In3As2Sb (P3m1, no. 156), +0.75% uniaxial strain parallel to [11-20] by DFT (PBEsol) => strain-induced change in total energy 0.189 meV atom⁻¹, uniaxial stress σ (positive in tension) 0.373 GPa
cubic Laves phase Ni2La, (111) biaxial strain, ε = +1% by MACE-MPA-0 (machine-learned potential) => strain-induced change in total energy 1.433 meV atom⁻¹, mean in-plane normal stress in the tension-positive convention 1.368 GPa
Bi3Ga2In (P3m1, no. 156), (0001) biaxial strain, ε = -0.8% by SevenNet-l3i5 (machine-learned potential) => strain-induced change in total energy 0.840 meV atom⁻¹, mean in-plane normal stress in the tension-positive convention -0.470 GPa
CdZnGe4O10 (Amm2), -1.6% biaxial strain in the (001) plane by PET-OMAD-S+D3(BJ) (machine-learned potential) (remark: doubtful: it relaxed to a cell whose proportions differ from the given one's by over 8%) => strain-induced change in total energy 3.603 meV atom⁻¹, mean in-plane normal stress in the tension-positive convention -3.313 GPa
ordered NbAs0.5P0.5 (Imm2, no. 44), (001) biaxial strain, ε = +0.8% by MACE-MPA-0 (machine-learned potential) => strain-induced change in total energy 2.273 meV atom⁻¹, mean in-plane normal stress in the tension-positive convention 2.713 GPa
SiSe2 (Ibam, no. 72), (100) biaxial strain, ε = -0.75% by DFT-LDA => strain-induced change in total energy 0.607 meV atom⁻¹, mean in-plane normal stress in the tension-positive convention -0.498 GPa
Pb4SSeTe2 (R3m), +3% biaxial strain in the (0001) plane, other dimensions held by GFN1-xTB (tight binding) => strain-induced change in total energy 28.41 meV atom⁻¹, mean in-plane normal stress in the tension-positive convention 5.178 GPa
wurtzite AlAs (P63mc), +1.5% biaxial strain in the (0001) plane by r2SCAN meta-GGA => strain-induced change in total energy 5.455 meV atom⁻¹, mean in-plane normal stress in the tension-positive convention 2.529 GPa
Al4CuRu (I422, no. 97), +0.5% uniaxial strain parallel to [110] by SevenNet-l3i5 (machine-learned potential) => strain-induced change in total energy 0.113 meV atom⁻¹, uniaxial stress σ (positive in tension) 0.457 GPa
ordered Mg0.25Zn0.75O (P3m1, no. 156), -2% uniaxial strain parallel to [0001] by DFT (PBE) => strain-induced change in total energy 2.044 meV atom⁻¹, uniaxial stress σ (positive in tension) -2.464 GPa
ZrI4 (P2/c, no. 13), -1.2% uniaxial strain parallel to [100] by PET-OMAD-S+D3(BJ) (machine-learned potential) => strain-induced change in total energy 0.423 meV atom⁻¹, uniaxial stress σ (positive in tension) -0.323 GPa
Nb2CN (R-3m), +0.8% uniaxial strain along [0001] by PET-MAD-S 1.6 (machine-learned potential) => strain-induced change in total energy 0.635 meV atom⁻¹, uniaxial stress σ (positive in tension) 2.192 GPa
In6La (P4/nbm, no. 125), +1.5% uniaxial strain parallel to [100] by DFT (PBEsol) (remark: doubtful) => strain-induced change in total energy 1.654 meV atom⁻¹
orthorhombic NiTiSi, (100) biaxial strain, ε = -1.5% by PET-MAD-S 1.6 (machine-learned potential) => strain-induced change in total energy 5.922 meV atom⁻¹, mean in-plane normal stress in the tension-positive convention -4.952 GPa
RhCo2 (P-6m2), +2% uniaxial strain along [0001] by MACE-MPA-0 (machine-learned potential) => strain-induced change in total energy 5.119 meV atom⁻¹, uniaxial stress σ (positive in tension) 6.588 GPa
NiPtGeSi (Pmn21, no. 31), uniaxial strain ∥ [001]: +1.6%, transverse dimensions constant by CHGNet 0.3.0 (machine-learned potential) => strain-induced change in total energy 1.780 meV atom⁻¹, uniaxial stress σ (positive in tension) 2.305 GPa
hcp Co, uniaxial strain ∥ [0001]: +2%, transverse dimensions constant by MACE-MPA-0 (machine-learned potential) => strain-induced change in total energy 5.107 meV atom⁻¹, uniaxial stress σ (positive in tension) 7.315 GPa
defect chalcopyrite Ga2CdSe4, (001) biaxial strain, ε = +3% by DFT (PBEsol) => strain-induced change in total energy 5.398 meV atom⁻¹, mean in-plane normal stress in the tension-positive convention 1.113 GPa
ordered Ca0.5Sr0.5TiO3 (P4mm, no. 99), (001) biaxial strain, ε = +1.5% by MACE-MPA-0 (machine-learned potential) => strain-induced change in total energy 4.550 meV atom⁻¹, mean in-plane normal stress in the tension-positive convention 4.057 GPa
ordered In0.5Al0.5P0.5Sb0.5 (R3m, no. 160), (0001) biaxial strain, ε = -1% by DFT-LDA => strain-induced change in total energy 2.279 meV atom⁻¹, mean in-plane normal stress in the tension-positive convention -1.391 GPa
InAl5Te3Se3, atomically thin sheet, in-plane ε_xx = ε_yy = +2% by MACE-MPA-0 (machine-learned potential) => strain-induced change in total energy 5.833 meV atom⁻¹, average in-plane stress (tensile positive) 1.289 N/m
TiBe3 (R-3m, no. 166), +1.6% uniaxial strain parallel to [11-20] by CHGNet 0.3.0 (machine-learned potential) => strain-induced change in total energy 1.074 meV atom⁻¹, uniaxial stress σ (positive in tension) 2.081 GPa
Sc2PCl3 (P4/mmm, no. 123), uniaxial strain ∥ [110]: +3%, transverse dimensions constant by PET-MAD-S 1.6 (machine-learned potential) => strain-induced change in total energy 7.920 meV atom⁻¹, uniaxial stress σ (positive in tension) 3.576 GPa
Mg7SeTe6 (R-3m, no. 166), under biaxial strain of +2.4% in the (0001) plane, other dimensions fixed by PET-OMat-S+D3(BJ) (machine-learned potential) => strain-induced change in total energy 10.79 meV atom⁻¹, mean in-plane normal stress in the tension-positive convention 2.832 GPa